Calculated properties

With GW (G0W0@r2SCAN), we obtain for monoclinic CsGaSe2 in C2/c a calculated smallest direct gap of 4.107 eV.
Calculations on Ta substituting for Zn (site 2 of 8) in ZnS in P3m1 (1 in 24) with MS0 (remark: doubtful: it includes the strain energy of another functional's geometry) yield a substitution energy of 3.7 eV.
Calculations on In8Se5S3 in Cm with HSE06+D3 yield a mean atomic volume of 29 Å^3/atom.
With HSE12, we obtain for the (110) surface of CrTiZrN3 in I4mm (8.7 Å film) (remark: doubtful: this k-mesh is coarse for a metal) a work function of 2.4 eV.
Calculations on rhombohedral AlMgZnSbO6 in R3 with TASK yield a harmonic mean of the directional hole effective masses of 1.832 m0.
Calculations on MnFe3Ni2 in C2/m with DFT-r2SCAN yield a net magnetic moment μ of 2.1 μ_B/atom.
Calculations on tetragonal hafnium oxide in P4_2/nmc with DFT-r2SCAN yield a lattice parameter along the a axis of 3.561 angstrom, a c lattice constant of 5.173 angstrom, a crystallographic density D_x of 10.66 g/cm^3, an average nearest-neighbor distance of 2.051 angstrom and a minimum atomic pair distance r_min of 2.051 angstrom. In experiments on HfO2 (phase not stated), the density is 10.01 g/cm³.
With DFT-PBEsol, we obtain for a neutral vacancy on the Sn sublattice (V_Sn) in trigonal BaAlSnH in P3m1 (36-atom cell) (remark: doubtful) a M_tot per cell of 0.500 μB and a largest single-site spin moment (m_max) of 0.010 μB.
With r2SCAN+D3(BJ)-ATM, we obtain for neutral antisite Sn on the Pd sublattice (Sn_Pd) (site 1 of 3) in orthorhombic Pd5Sn in Cmmm (36-atom cell, Pd-rich) an E_form of 1.9 eV.
With DFT-r2SCAN, we obtain for hexagonal Sr3MnN3(0001) in P6_3/m (13.0 Å film) an electronic density of states near the Fermi level (within about 0.2 eV) of 0.260 states/eV per atom, an electron spin polarization in an energy window around E_F of 82.27 % and a largest single-site spin moment (m_max) of 1.734 μB.
With DFT-PBEsol, we obtain for trigonal Hf10Ga6C in P-31m a ΔH_f of -0.6 eV atom⁻¹.
With DFT-PBEsol, we obtain for tetragonal Cu8In(100) in I4/mmm (7.8 Å film) (remark: doubtful) an electronic density of states near the Fermi level (within about 0.2 eV) of 0.274 states/eV per atom.